Simulation summary

V6CrMn (space group Cmmm), 5 GPa
functional: vdW-DF2
DOS within ~0.2 eV of EF: 1.185 states/eV per atom

TaNb4 (space group C2/m)
functional: vdW-DF3-opt2
DOS within ~0.2 eV of EF: 1.529 states/eV per atom

Sr2AgBi (space group P4/mmm), initial space group P4/mmm, form 1
functional: N12
DOS within ~0.2 eV of EF: 0.464 states/eV per atom
Fermi velocity averaged over the Fermi surface: 7.733 10⁵ m/s
elastic modulus C11: 27.39 GPa
elastic modulus C12: 39.94 GPa
elastic modulus C13: 20.31 GPa
elastic modulus C33: 55.47 GPa

Au5Sn (space group R32), -1.5% biaxial strain in the (0001) plane
functional: r²SCAN+rVV10
remark: doubtful: the k-mesh, or the interpolation on it, may be too coarse
DOS within ~0.2 eV of EF: 0.254 states/eV per atom

Ba3LaCu4 (space group P4/mmm)
functional: HSE06
DOS within ~0.2 eV of EF: 0.729 states/eV per atom

RhSbTe (space group Pmn21)
functional: OFR2
DOS within ~0.2 eV of EF: 0.160 states/eV per atom

Sn3S4Te2 (space group P3m1), at the lattice parameters of Mo3S4Te2
functional: r²SCAN+D3(BJ)
DOS within ~0.2 eV of EF: 0.275 states/eV per atom

Ni3Co (space group P63/mmc), under biaxial strain of +2.4% in the (0001) plane
functional: MS-B86bl
remark: doubtful: the cells may be in different spin or electronic states, so their differences needn't come from the stated change
DOS within ~0.2 eV of EF: 0.935 states/eV per atom
electron spin polarization in an energy window around EF: -68.59 %
largest atomic spin magnetic moment: 1.954 Bohr magnetons
experiment: unstrained Ni3Co (Fm-3m): ordered moment 1.9 μB (for Co, neutron diffraction)

Y3Tl (space group Pm-3m), under biaxial strain of +1.5% in the (111) plane
functional: TPSS
DOS within ~0.2 eV of EF: 1.514 states/eV per atom
Fermi velocity averaged over the Fermi surface: 2.226 10⁵ m/s
strain energy per atom: 3.887 meV/atom
mean in-plane stress σ∥ (positive = tensile): 1.419 GPa

Au5Zn3 (space group P4/mmm), +1.5% biaxial strain parallel to (001), zero out-of-plane strain
functional: r²SCAN+D4
DOS within ~0.2 eV of EF: 0.227 states/eV per atom
strain energy per atom: 6.056 meV/atom
mean in-plane stress σ∥ (positive = tensile): 3.921 GPa

CaFeCoC2 (space group I-4m2)
functional: PBEsol+SOC
DOS within ~0.2 eV of EF: 0.420 states/eV per atom

AlAuB4 (space group P6/mmm), on the lattice of MgAuB4
functional: LDA (VWN)
DOS within ~0.2 eV of EF: 0.163 states/eV per atom

FeNi4 (space group I4/m)
functional: HSE06
DOS within ~0.2 eV of EF: 0.327 states/eV per atom
electron spin polarization in an energy window around EF: -40.49 %
largest atomic spin magnetic moment: 3.402 Bohr magnetons

CoAg2Cu2 (space group I4/mmm), under biaxial strain of +1% in the (001) plane
functional: PBEsol
DOS within ~0.2 eV of EF: 0.752 states/eV per atom
electron spin polarization in an energy window around EF: -60.60 %
largest atomic spin magnetic moment: 1.456 Bohr magnetons
atomic orbital magnetic moment (most magnetic element): 0.107 Bohr magnetons
strain energy per atom: 0.635 meV/atom
mean in-plane stress σ∥ (positive = tensile): 0.708 GPa

PtCo2Pd (space group P3m1)
functional: HSEsol
DOS within ~0.2 eV of EF: 0.508 states/eV per atom
electron spin polarization in an energy window around EF: -49.07 %
largest atomic spin magnetic moment: 2.257 Bohr magnetons

Au3Ga3Se4Te2, two-dimensional structure
functional: PBEsol
DOS within ~0.2 eV of EF: 0.252 states/eV per atom